Computed values

When Ti2MnSi2 (space group Immm) is calculated with r2SCAN meta-GGA, the colour CIELAB (L*) is 75, the colour CIELAB (a*) is 0.00, the colour CIELAB (b*) is 0.00 and the colour CIELAB (C*) is 0.00. We ran r2SCAN+U on cubic Mn₇PbO₁₂ and found that its colour CIELAB (L*) is 50, its colour CIELAB (a*) is 0.00, its colour CIELAB (b*) is 7 and its colour CIELAB (C*) is 7. When Hf₄O (space group #43) is calculated with r2SCAN meta-GGA, the colour CIELAB (L*) is 78, the colour CIELAB (a*) is 0.00, the colour CIELAB (b*) is 0.00 and the colour CIELAB (C*) is 0.00. We ran r2SCAN meta-GGA on MgAgAu4 (space group C2/m) and found that its colour CIELAB (L*) is 90, its colour CIELAB (a*) is -4, its colour CIELAB (b*) is 23 and its colour CIELAB (C*) is 24. We ran r2SCAN meta-GGA on Al₂Pd₃Sc (space group #123) and found that its colour CIELAB (L*) is 77, its colour CIELAB (a*) is 5, its colour CIELAB (b*) is 22 and its colour CIELAB (C*) is 23. When Cu₆LaCa₂ (space group #191) is calculated with r2SCAN meta-GGA, the colour CIELAB (L*) is 80, the colour CIELAB (a*) is 7, the colour CIELAB (b*) is 7 and the colour CIELAB (C*) is 10. When CaHfAs2 (space group R-3m) is calculated with r2SCAN meta-GGA, the colour CIELAB (L*) is 73, the colour CIELAB (a*) is -5, the colour CIELAB (b*) is 19 and the colour CIELAB (C*) is 20. When AgCuMg₂ (space group #123) is calculated with r2SCAN meta-GGA, the colour CIELAB (L*) is 91, the colour CIELAB (a*) is -5, the colour CIELAB (b*) is -2 and the colour CIELAB (C*) is 5. When Ir₂La₃Si₄ (space group #12) is calculated with r2SCAN meta-GGA, the colour CIELAB (L*) is 71, the colour CIELAB (a*) is 2, the colour CIELAB (b*) is -3 and the colour CIELAB (C*) is 4. When ThCu4Al8 (space group I4/mmm) is calculated with r2SCAN meta-GGA, the colour CIELAB (L*) is 85, the colour CIELAB (a*) is 0.00, the colour CIELAB (b*) is 0.00 and the colour CIELAB (C*) is 1. We ran r2SCAN meta-GGA on LuRu2Si2 (space group I4/mmm) and found that its colour CIELAB (L*) is 73, its colour CIELAB (a*) is -2, its colour CIELAB (b*) is 6 and its colour CIELAB (C*) is 6. When BiNd₂ (space group #139) is calculated with r2SCAN+rVV10, the colour CIELAB (L*) is 71, the colour CIELAB (a*) is -4, the colour CIELAB (b*) is 1 and the colour CIELAB (C*) is 4. When GaNb₄Si (space group #124) is calculated with r2SCAN meta-GGA, the colour CIELAB (L*) is 79, the colour CIELAB (a*) is 1, the colour CIELAB (b*) is 0.00 and the colour CIELAB (C*) is 1. We ran r2SCAN meta-GGA on AlTa₄B₁₀ (space group #191) and found that its colour CIELAB (L*) is 82, its colour CIELAB (a*) is 3, its colour CIELAB (b*) is 7 and its colour CIELAB (C*) is 7. We ran r2SCAN meta-GGA on Al₅MgS₈ (space group #216) and found that its colour CIELAB (L*) is 40, its colour CIELAB (a*) is -7, its colour CIELAB (b*) is -10 and its colour CIELAB (C*) is 12. When AlZnIrCa (space group #36) is calculated with r2SCAN meta-GGA, the colour CIELAB (L*) is 79, the colour CIELAB (a*) is -3, the colour CIELAB (b*) is 3 and the colour CIELAB (C*) is 4.